Simulation summary

At the DFT (r2SCAN) level, a (100) slab of LaPd2SbP in P4/nmm (4.5 Å thick film) shows a surface energy per unit area of 0.87 J/m2.
According to DFT (LDA), a (100) slab of ordered Sn0.5Ge0.5O2 in Pmmm (7.6 Å thick film) (remark: doubtful: it includes the strain energy of another functional's geometry) has a surface energy per unit area of 2.16 J/m2.
According to PET-OMAD-S (machine-learned potential), a (100) slab of ordered PbS0.8Te0.2 in Immm (8.5 Å thick film) has a surface energy per unit area of 0.32 J/m2.
According to hybrid DFT (HSE06), a (001) slab of Ti-W compound Ti3W in Cmcm (6.6 Å thick film) (remark: doubtful: it includes the strain energy of another functional's geometry) has a surface energy per unit area of 2.26 J/m2.
According to hybrid DFT (HSE06), a (100) slab of Ba-Au-Ga compound BaAu2Ga2 in I4/mmm (9.1 Å thick film) (remark: doubtful: it includes the strain energy of another functional's geometry) has a surface energy per unit area of 0.77 J/m2.
According to DFT-PBEsol, the (11-20) surface of Ta2CN in P3m1 (6.5 Å film) has a surface energy per unit area of 1.81 J/m2.
According to hybrid DFT (HSE06), a (11-20) slab of ordered Hf0.5Ti0.5N in R-3m (6.2 Å thick film) (remark: doubtful: it includes the strain energy of another functional's geometry) has a surface energy per unit area of 2.97 J/m2.
According to hybrid DFT (HSE06), a (10-10) slab of Hf4In2BN in P-3m1 (11.5 Å thick film) (remark: doubtful: it includes the strain energy of another functional's geometry) has a surface energy per unit area of 2.36 J/m2.
According to WC, a (10-10) slab of Mg-Y-Pt-Pd compound Mg3Y3PtPd2 in P-62m (19.0 Å thick film) (remark: doubtful: it includes the strain energy of another functional's geometry) has a surface energy per unit area of 1.36 J/m2.
According to r2SCAN+SOC, a (10-10) slab of K-Ba-Bi compound KBaBi in P6_3/mmc (10.5 Å thick film) has a surface energy per unit area of 0.72 J/m2.
According to DFT-PBEsol, the (100) surface of YAsO in Imm2 (7.8 Å film) has a surface energy per unit area of 0.87 J/m2.
According to hybrid DFT (HSE06), a (0001) slab of Fe-Co-Al compound Fe4CoAl2 in R-3m (11.5 Å thick film) (remark: doubtful: it includes the strain energy of another functional's geometry) has a surface energy per unit area of 2.69 J/m2.
At the DFT-PBEsol level, a (10-11) slab of Ru-Pt-Al compound RuPt2Al4 in R-3m (10.8 Å thick film) shows a surface energy per unit area of 1.98 J/m2.
At the DFT (r2SCAN) level, the (010) surface of ScAsTe in Pnma (3.9 Å film) shows a surface energy per unit area of 0.64 J/m2.
At the DFT-PBEsol level, a (010) slab of tantalum niobium phosphide (Ta2NbP) in Cmcm (14.4 Å thick film) shows a surface energy per unit area of 2.77 J/m2.
At the BEEF-vdW level, a (010) slab of cobalt aluminum germanide (Co6Al5Ge) in Cmmm (12.0 Å thick film) (remark: doubtful: it includes the strain energy of another functional's geometry) shows a surface energy per unit area of 2.00 J/m2.
At the r2SCAN+rVV10 level, a (001) slab of Nb-Au compound Nb4Au in C2/m (5.4 Å thick film) shows a surface energy per unit area of 2.37 J/m2.
According to DFT-PBEsol, a (11-20) slab of Sr-Au-Ag compound SrAuAg in P-6m2 (7.1 Å thick film) has a surface energy per unit area of 0.85 J/m2.
According to BLYP, a (11-20) slab of Au-Sn-Bi compound Au2SnBi in P-6m2 (4.5 Å thick film) (remark: doubtful: it includes the strain energy of another functional's geometry) has a surface energy per unit area of 0.21 J/m2.
According to vdW-DF-cx, a (101) slab of Ir-Cu compound Ir4Cu in I4/m (9.6 Å thick film) (remark: doubtful: it includes the strain energy of another functional's geometry) has a surface energy per unit area of 3.73 J/m2.
At the rev-vdW-DF2 level, a (10-10) slab of magnesium silicide (Mg2Si) in P-62m (18.2 Å thick film) (remark: doubtful: it includes the strain energy of another functional's geometry) shows a surface energy per unit area of 0.99 J/m2.
At the SCAN+rVV10 level, the (010) surface of RbTlAu2I4 in I222 (8.5 Å film) (remark: doubtful: it includes the strain energy of another functional's geometry) shows a surface energy per unit area of 0.16 J/m2.
At the HISS level, the (010) surface of Li3SbNi2O6 in C2/m (13.4 Å film) (remark: doubtful: it includes the strain energy of another functional's geometry) shows a surface energy per unit area of 1.31 J/m2.
According to hybrid DFT (HSE06), the (010) surface of La6PS5 in C2/m (12.4 Å film) (remark: doubtful: it includes the strain energy of another functional's geometry) has a surface energy per unit area of 0.93 J/m2.
At the MACE-MPA-0 (machine-learned potential) level, the (100) surface of TaAu5 in C2/m (17.9 Å film) shows a surface energy per unit area of 0.78 J/m2.
At the HISS level, the (0001) surface of Ca2Pd6Si in R-3m (10.1 Å film) (remark: doubtful: it includes the strain energy of another functional's geometry) shows a surface energy per unit area of 1.17 J/m2.
According to DFT-PBEsol, a (11-20) slab of terbium aluminum germanide (TbAl2Ge2) in P-3m1 (4.2 Å thick film) has a surface energy per unit area of 1.05 J/m2.
According to DFT-PBEsol, a (110) slab of orthorhombic PdGe (4.5 Å thick film) has a surface energy per unit area of 1.35 J/m2.
According to DFT (r2SCAN), a (100) slab of KNaSmTaO5 in P4/nmm (11.3 Å thick film) has a surface energy per unit area of 0.80 J/m2.
At the DFT-PBEsol level, a (11-20) slab of Ag-Cu compound Ag3Cu in P-6m2 (7.0 Å thick film) (remark: doubtful: the cells may differ in a second way, such as a distortion that only some of them made, so their differences needn't come from the stated change) shows a surface energy per unit area of 1.15 J/m2.
According to r2SCAN+SOC, the (0001) surface of Ti2VMo2 in R-3m (9.0 Å film) (remark: doubtful: it includes the strain energy of another functional's geometry) has a surface energy per unit area of 2.46 J/m2.
According to DFT-PBEsol, the (110) surface of RbLiZnO2 in C2/m (12.7 Å film) has a surface energy per unit area of 0.84 J/m2.